First-principles data

At the LAK on r2SCAN geometries level, an O atom (bonded to 2 In and 2 Zn; 3.36 Å from the defect) at interstitial H (charge -1; as H on metal; nearest metals Zn at 1.7 Å, In at 2.0 Å, Zn at 2.4 Å, Ga at 3.2 Å and In at 3.2 Å) in amorphous multicomponent oxide with In, Ga and Zn cations in a mole ratio of 4:2:3 (remark: such values missed their lab check; a learned potential made the glass; usually not the lowest form at this charge) shows a nuclear quadrupole coupling constant C_Q of ¹⁷O of 2.06 MHz. At the HSE06 on r2SCAN geometries level, an O atom (neighbours Ga at 1.94 Å (which has 3 O), Zn at 1.95 Å (4 O), In at 2.04 Å (5 O); 2.61 Å from the defect) at an O vacancy holding one H (charge -1; as H on metal; the missing O was bonded to 2 Ga and 1 Zn; nearest metals Ga at 1.4 Å, Ga at 1.4 Å, Zn at 1.9 Å, Ga at 3.8 Å and In at 3.8 Å) in low-density amorphous InGaZnO4 (5.24 g/cm³) (remark: such values missed their lab check; a learned potential made the glass; metals trap two of the electrons, and in HSE06 such forms are almost never as stable as charge +1) shows a nuclear quadrupole coupling constant C_Q of ¹⁷O of 5.59 MHz and a η_Q of 0.56. According to HSE06 on r2SCAN geometries, an O atom (of a hydroxyl; neighbours Zn at 1.91 Å (which has 4 O), Zn at 1.97 Å (4 O), Zn at 2.12 Å (5 O); H at 1.007 Å; 1.01 Å from the defect) at interstitial H (charge -1; as a hydroxyl; nearest metals Zn at 2.5 Å, Zn at 2.6 Å, Zn at 2.6 Å, In at 2.9 Å and In at 2.9 Å) in amorphous multicomponent oxide with In, Ga and Zn cations in a mole ratio of 5:1:3 (remark: such values missed their lab check; a learned potential made the glass; metals trap two of the electrons, and in HSE06 such forms are almost never as stable as charge +1; includes a lasting rearrangement of the glass) has a nuclear quadrupole coupling constant C_Q of ¹⁷O of -4.25 MHz and a η_Q of 0.39. At the LAK on r2SCAN geometries level, an O atom (bonded to 3 In; 3.69 Å from the defect) at an O vacancy (charge +2; the missing O was bonded to 4 In; nearest metals In at 2.4 Å, Ga at 2.4 Å, In at 2.6 Å, In at 2.7 Å and In at 2.7 Å) in amorphous multicomponent oxide with In, Ga and Zn cations in a mole ratio of 3:1:1 (remark: such values missed their lab check; a learned potential made the glass; the structure isn't a minimum in HSE06) shows a nuclear quadrupole coupling constant C_Q of ¹⁷O of 5.25 MHz. According to DFT-r2SCAN, an O atom (bonded to 1 In and 2 Ga; 2.99 Å from the defect) at interstitial H (charge -1; as H on metal; nearest metals Ga at 1.6 Å, Ga at 2.9 Å, Ga at 3.1 Å, In at 3.2 Å and In at 3.2 Å) in amorphous In-Ga-Zn oxide (In:Ga:Zn = 1:4:1) (remark: such values missed their lab check; a learned potential made the glass; usually not the lowest form at this charge; includes a lasting rearrangement of the glass) has a nuclear quadrupole coupling constant C_Q of ¹⁷O of 6.73 MHz and a η_Q of 0.57. At the LAK on r2SCAN geometries level, an O atom (bonded to 3 In; 3.00 Å from the defect) at an O vacancy (charge +2; the missing O was bonded to 2 In, 1 Ga and 1 Zn; nearest metals In at 2.1 Å, Zn at 2.4 Å, Ga at 2.4 Å, In at 2.7 Å and In at 3.5 Å) in amorphous multicomponent oxide with In, Ga and Zn cations in a mole ratio of 2:1:1 (remark: such values missed their lab check; a learned potential made the glass; the structure isn't a minimum in HSE06) shows a nuclear quadrupole coupling constant C_Q of ¹⁷O of 4.21 MHz. At the LAK on r2SCAN geometries level, an O atom (bonded to 3 Ga at 1.82 to 2.01 Å) in amorphous InGaO_x (In/Ga = 1/5) (defect-free, quenched sample 2) (remark: such values missed their lab check; a learned potential made the glass; the sign means little, as η is near 1) shows a nuclear quadrupole coupling constant C_Q of ¹⁷O of -4.09 MHz. At the LAK on r2SCAN geometries level, an O atom (bonded to 1 In and 2 Ga; 3.37 Å from the defect) at interstitial H (charge +1; as a hydroxyl; nearest metals Zn at 2.2 Å, Zn at 2.5 Å, In at 2.6 Å, In at 2.8 Å and In at 2.8 Å) in amorphous multicomponent oxide with In, Ga and Zn cations in a mole ratio of 1:1:2 (remark: such values missed their lab check; a learned potential made the glass) shows a nuclear quadrupole coupling constant C_Q of ¹⁷O of -3.72 MHz. According to LAK on r2SCAN geometries, an O atom (bonded to 1 In, 1 Ga and 2 Zn at 1.84 to 2.19 Å) in amorphous multicomponent oxide with In, Ga and Zn cations in a mole ratio of 1:3:2 (defect-free, quenched sample 2) (remark: such values missed their lab check; a learned potential made the glass) has a nuclear quadrupole coupling constant C_Q of ¹⁷O of -2.68 MHz. At the HSE06 on r2SCAN geometries level, an O atom (bonded to 2 In and 2 Ga; 3.21 Å from the defect) at interstitial H (charge +1; as a hydroxyl; nearest metals In at 2.5 Å, Zn at 2.7 Å, In at 2.8 Å, Ga at 2.9 Å and In at 3.1 Å) in amorphous multicomponent oxide with In, Ga and Zn cations in a mole ratio of 2:1:2 (remark: such values missed their lab check; a learned potential made the glass) shows a nuclear quadrupole coupling constant C_Q of ¹⁷O of 4.67 MHz. According to r2SCAN with semicore states, an O atom (bonded to 3 In at 2.10 to 2.13 Å) in amorphous In-Ga-Zn oxide (In:Ga:Zn = 10:1:1) (defect-free, quenched sample 4) (remark: such values missed their lab check; a learned potential made the glass) has a nuclear quadrupole coupling constant C_Q of ¹⁷O of 3.33 MHz. At the LAK on r2SCAN geometries level, an O atom (bonded to 2 In and 2 Zn; 2.90 Å from the defect) at an O vacancy holding one H (charge +1; as H on metal; the missing O was bonded to 4 Zn; nearest metals Zn at 2.1 Å, Zn at 2.3 Å, Zn at 2.4 Å, Zn at 2.6 Å and Zn at 3.3 Å) in amorphous multicomponent oxide with In, Ga and Zn cations in a mole ratio of 1:1:4 (remark: such values missed their lab check; a learned potential made the glass; includes a lasting rearrangement of the glass) shows a nuclear quadrupole coupling constant C_Q of ¹⁷O of -2.23 MHz. According to r2SCAN with semicore states, an O atom (bonded to 3 In at 2.10 to 2.12 Å) in amorphous In2O3 (a-In2O3) (defect-free, quenched sample 4) (remark: such values missed their lab check; a learned potential made the glass) has a nuclear quadrupole coupling constant C_Q of ¹⁷O of 4.88 MHz. According to LAK on r2SCAN geometries, an O atom (bonded to 2 In and 2 Zn at 1.93 to 2.32 Å) in amorphous InZnO_x (In/Zn = 1/2) (defect-free, quenched sample 1) (remark: such values missed their lab check; a learned potential made the glass) has a nuclear quadrupole coupling constant C_Q of ¹⁷O of 1.64 MHz. At the r2SCAN with semicore states level, an O atom (bonded to 3 Ga at 1.87 to 1.94 Å) in amorphous Ga2O3 (a-Ga2O3) (defect-free, quenched sample 2) (remark: such values missed their lab check; a learned potential made the glass) shows a nuclear quadrupole coupling constant C_Q of ¹⁷O of 5.99 MHz. According to HSE06 on r2SCAN geometries, an O atom (bonded to 4 Zn at 1.95 to 1.97 Å) in amorphous In-Zn oxide (In:Zn = 1:3) (defect-free, quenched sample 2) (remark: such values missed their lab check; a learned potential made the glass) has a nuclear quadrupole coupling constant C_Q of ¹⁷O of 3.62 MHz. According to HSE06 on r2SCAN geometries, an O atom (bonded to 1 In and 2 Ga at 1.81 to 2.10 Å) in amorphous In-Ga oxide (In:Ga = 1:1) (defect-free, quenched sample 3) (remark: such values missed their lab check; a learned potential made the glass; the sign means little, as η is near 1) has a nuclear quadrupole coupling constant C_Q of ¹⁷O of 3.35 MHz. According to LAK on r2SCAN geometries, an O atom (bonded to 1 In and 2 Ga; to 2 In and 1 Ga without the defect; 2.91 Å from the defect) at an O vacancy holding one H (charge -1; as H on metal; the missing O was bonded to 3 In and 1 Ga; nearest metals In at 2.1 Å, Ga at 2.2 Å, In at 2.5 Å, In at 2.7 Å and In at 3.7 Å) in amorphous InGaO_x (In/Ga = 3/1) (remark: such values missed their lab check; a learned potential made the glass; it may ionize in a larger cell; metals trap two of the electrons, and in HSE06 such forms are almost never as stable as charge +1) has a nuclear quadrupole coupling constant C_Q of ¹⁷O of 3.76 MHz.